Task: estimate the PET-OMAD-S (machine-learned potential) result for Sb2Pb2O7 in Fd-3m (+2% uniaxial strain along [110], other dimensions held).
Answer: strain energy per atom 3.809 meV per atom and applied uniaxial stress (σ > 0 for tension) 4.233 GPa

Task: estimate the PET-OMAD-S (machine-learned potential) result for Ba2ZrTiO6 in #99 ((110) biaxial strain, ε = -1%).
Answer: strain energy per atom 2.451 meV per atom and average in-plane stress (tensile positive) -2.903 GPa

Q: What does LAK give for hexagonal diamond Si in P63/mmc (-1% biaxial strain in the (10-10) plane)?
A: The strain energy per atom is 3.097 meV per atom and the average in-plane stress (tensile positive) is -2.440 GPa.

Task: estimate the CHGNet 0.3.0 (machine-learned potential) result for EuZn2Ge2 in #129 (+1.5% shear, axes [110] and [001]).
Answer: strain energy per atom -0.120 meV per atom and shearing stress 0.059 GPa

Task: estimate the SevenNet-0 (machine-learned potential) result for NbW2Mo in P2/m (+1% biaxial strain in the (001) plane).
Answer: strain energy per atom 2.469 meV per atom and average in-plane stress (tensile positive) 2.416 GPa

Q: What does PET-OMat-S (machine-learned potential) give for Sn2Si4C3Ge3 in #8 ((010) biaxial strain, ε = -1.2%)?
A: The strain energy per atom is 2.756 meV per atom and the average in-plane stress (tensile positive) is -2.312 GPa.

Task: estimate the PET-OMAD-S (machine-learned potential) result for zinc silicon nitride in #160 ((10-10)-plane biaxial strain: +3%, cell clamped out of plane).
Answer: strain energy per atom 23.56 meV per atom and average in-plane stress (tensile positive) 11.06 GPa

Q: What does CHGNet 0.3.0 (machine-learned potential) give for scheelite hafnium germanate (+6.75% shear, axes [100] and [001])?
A: The strain energy per atom is 8.018 meV per atom and the shearing stress is 3.477 GPa.